{"formula": "monoclinic CuCo₂AlO₄", "sg": "#12", "xc": "TPSS", "electronic DOS in a window of about ±0.2 eV centered on the Fermi energy [states/eV per atom]": 0.309}
{"formula": "tetragonal MnFeCo₆", "sg": "#123", "xc": "PBE", "electronic DOS in a window of about ±0.2 eV centered on the Fermi energy [states/eV per atom]": 1.458, "spin polarisation near the Fermi level [%]": -13.92, "maximum site-projected spin moment [μB]": 2.550}
{"formula": "orthorhombic Si₄C₃Ge", "sg": "#38", "case": "uniaxially strained by -2% along [001]", "xc": "r²SCAN", "electronic DOS in a window of about ±0.2 eV centered on the Fermi energy [states/eV per atom]": 0.090, "strain energy [meV per atom]": 4.032, "uniaxial tensile stress (negative in compression) [GPa]": -4.881}
{"formula": "monoclinic Ti₂W₃Cu", "sg": "#5", "xc": "PBEsol", "electronic DOS in a window of about ±0.2 eV centered on the Fermi energy [states/eV per atom]": 1.048}
{"formula": "cubic PdFe", "sg": "#221", "xc": "PBEsol", "remark": "not the ground state", "electronic DOS in a window of about ±0.2 eV centered on the Fermi energy [states/eV per atom]": 1.468, "mean Fermi speed [10⁵ m/s]": 2.757, "spin polarisation near the Fermi level [%]": -84.63, "C11 [GPa]": 126.8, "C12 [GPa]": 209.9, "C44 [GPa]": 82.65}
{"formula": "cubic La₂CoZrO₆", "sg": "#225", "xc": "r²SCAN+rVV10", "remark": "not the ground state", "electronic DOS in a window of about ±0.2 eV centered on the Fermi energy [states/eV per atom]": 0.487, "spin polarisation near the Fermi level [%]": -99.99, "maximum site-projected spin moment [μB]": 2.587}
{"formula": "orthorhombic TeMoO₆", "sg": "#25", "case": "at 3 GPa", "xc": "PBE", "remark": "doubtful", "electronic DOS in a window of about ±0.2 eV centered on the Fermi energy [states/eV per atom]": 0.084}
{"formula": "monoclinic ordered NiSi₀.₂₅Ge₀.₇₅", "sg": "#6", "xc": "r²SCAN", "electronic DOS in a window of about ±0.2 eV centered on the Fermi energy [states/eV per atom]": 0.293}
{"formula": "L12 PtCu₃", "case": "at 2.5 GPa", "xc": "PBE", "remark": "doubtful", "electronic DOS in a window of about ±0.2 eV centered on the Fermi energy [states/eV per atom]": 0.447, "mean Fermi speed [10⁵ m/s]": 5.295}
{"formula": "orthorhombic FeNi₇", "sg": "#65", "xc": "PBEsol", "electronic DOS in a window of about ±0.2 eV centered on the Fermi energy [states/eV per atom]": 1.262, "spin polarisation near the Fermi level [%]": -72.75, "maximum site-projected spin moment [μB]": 2.741}
{"formula": "hexagonal K₂VCS", "sg": "#187", "xc": "PBE", "electronic DOS in a window of about ±0.2 eV centered on the Fermi energy [states/eV per atom]": 0.657, "spin polarisation near the Fermi level [%]": 53.79, "maximum site-projected spin moment [μB]": 1.375}
{"formula": "orthorhombic ordered W₀.₅Mo₀.₅", "sg": "#65", "case": "uniaxially strained by +0.8% along [001]", "xc": "PBEsol", "electronic DOS in a window of about ±0.2 eV centered on the Fermi energy [states/eV per atom]": 0.551, "mean Fermi speed [10⁵ m/s]": 7.606}
{"formula": "monoclinic MnFe₄Co₃", "sg": "#6", "case": "uniaxially strained by -1% along [001]", "xc": "LDA", "electronic DOS in a window of about ±0.2 eV centered on the Fermi energy [states/eV per atom]": 1.265, "spin polarisation near the Fermi level [%]": -3.38, "maximum site-projected spin moment [μB]": 2.399}
{"formula": "tetragonal CsV₂P₂", "sg": "#139", "xc": "PBEsol", "electronic DOS in a window of about ±0.2 eV centered on the Fermi energy [states/eV per atom]": 0.941}
{"formula": "tetragonal Cs₂Mg₅Sn₃", "sg": "#139", "xc": "rSCAN", "remark": "doubtful", "electronic DOS in a window of about ±0.2 eV centered on the Fermi energy [states/eV per atom]": 0.207}
{"formula": "orthorhombic PdNiZn₂", "sg": "#47", "case": "+3.6% [100]/[001] shear strain", "xc": "optB86b-vdW", "electronic DOS in a window of about ±0.2 eV centered on the Fermi energy [states/eV per atom]": 0.273, "mean Fermi speed [10⁵ m/s]": 8.051, "strain energy [meV per atom]": 2.723, "shear stress [GPa]": 1.998}
{"formula": "AuGaAl", "sg": "F-43m", "case": "+3% biaxial strain in the (001) plane", "xc": "PBE", "electronic DOS in a window of about ±0.2 eV centered on the Fermi energy [states/eV per atom]": 0.303, "mean Fermi speed [10⁵ m/s]": 10.63}
{"formula": "LaB6", "sg": "Pm-3m", "xc": "SCAN", "electronic DOS in a window of about ±0.2 eV centered on the Fermi energy [states/eV per atom]": 0.124}
{"formula": "hexagonal TiSSe", "sg": "#186", "xc": "PBEsol", "remark": "doubtful", "electronic DOS in a window of about ±0.2 eV centered on the Fermi energy [states/eV per atom]": 0.267}
{"formula": "ZrWN2", "sg": "P-3m1", "xc": "LAK", "electronic DOS in a window of about ±0.2 eV centered on the Fermi energy [states/eV per atom]": 0.258, "mean Fermi speed [10⁵ m/s]": 3.999}
{"formula": "Co2CuPtAl4", "sg": "P1", "case": "+1.6% uniaxial strain along [001], other dimensions held", "xc": "r²SCAN", "electronic DOS in a window of about ±0.2 eV centered on the Fermi energy [states/eV per atom]": 0.651, "strain energy [meV per atom]": 2.723, "uniaxial tensile stress (negative in compression) [GPa]": 4.239}
{"formula": "trigonal InB₂N₂P", "sg": "#156", "xc": "rev-vdW-DF2", "electronic DOS in a window of about ±0.2 eV centered on the Fermi energy [states/eV per atom]": 0.131}
{"formula": "Nb2AsP", "sg": "Imm2", "case": "+1.6% biaxial strain in the (001) plane", "xc": "WC", "remark": "doubtful", "electronic DOS in a window of about ±0.2 eV centered on the Fermi energy [states/eV per atom]": 0.170, "mean Fermi speed [10⁵ m/s]": 3.218}
{"formula": "hexagonal ReSSe", "sg": "#186", "xc": "PBE+D3(BJ)", "electronic DOS in a window of about ±0.2 eV centered on the Fermi energy [states/eV per atom]": 0.714, "Hill-averaged shear modulus G_H [GPa]": 36.43, "polycrystalline Young's modulus (Hill) [GPa]": 90.00, "C11 [GPa]": 151.9, "C12 [GPa]": 6.67, "C13 [GPa]": 36.29}
{"formula": "orthorhombic Ag₄In₂SnSb", "sg": "#25", "xc": "PBE+D3", "electronic DOS in a window of about ±0.2 eV centered on the Fermi energy [states/eV per atom]": 0.389, "Hill-averaged shear modulus G_H [GPa]": 10.41, "polycrystalline Young's modulus (Hill) [GPa]": 29.64, "ν_H": 0.424, "polycrystalline longitudinal elastic wave velocity v_l [km s⁻¹]": 3.041, "polycrystalline transverse sound velocity [km s⁻¹]": 1.105}
{"formula": "tetragonal CoRu₃Ni₂Si₃", "sg": "#119", "xc": "r²SCAN", "electronic DOS in a window of about ±0.2 eV centered on the Fermi energy [states/eV per atom]": 0.977, "spin polarisation near the Fermi level [%]": -31.39, "maximum site-projected spin moment [μB]": 1.432}
{"formula": "hexagonal MgHfHg₆", "sg": "#187", "case": "ε = -2.25% along [0001], all other strain components zero", "xc": "PBE", "electronic DOS in a window of about ±0.2 eV centered on the Fermi energy [states/eV per atom]": 0.489, "strain energy [meV per atom]": 3.184, "uniaxial tensile stress (negative in compression) [GPa]": -2.190}
{"formula": "monoclinic Co₂PdNiGe₄", "sg": "#6", "case": "uniaxially strained by +2% along [010]", "xc": "PBE", "electronic DOS in a window of about ±0.2 eV centered on the Fermi energy [states/eV per atom]": 0.285}
{"formula": "hexagonal La₂PtZnGe₂", "sg": "#187", "case": "constrained to the La₂PtCdGe₂ lattice", "xc": "PBEsol", "electronic DOS in a window of about ±0.2 eV centered on the Fermi energy [states/eV per atom]": 0.532}
{"formula": "rhombohedral CrHfCN", "sg": "#160", "xc": "MS2", "remark": "not the ground state", "electronic DOS in a window of about ±0.2 eV centered on the Fermi energy [states/eV per atom]": 0.273, "mean Fermi speed [10⁵ m/s]": 4.288, "spin polarisation near the Fermi level [%]": 51.83, "maximum site-projected spin moment [μB]": 2.619}
{"formula": "tetragonal AuScO₂", "sg": "#123", "case": "constrained to the AuAlO₂ lattice", "xc": "vdW-DF2", "electronic DOS in a window of about ±0.2 eV centered on the Fermi energy [states/eV per atom]": 0.526, "mean Fermi speed [10⁵ m/s]": 2.283}
{"formula": "tetragonal Al₂Cu", "sg": "#123", "case": "at 9 GPa", "xc": "revTPSS", "electronic DOS in a window of about ±0.2 eV centered on the Fermi energy [states/eV per atom]": 0.263}